r²SCAN predicts that Ti3PdNi3P4 [Pm] has an average distance between Ti and its 11 nearest neighbours of 2.684 Å.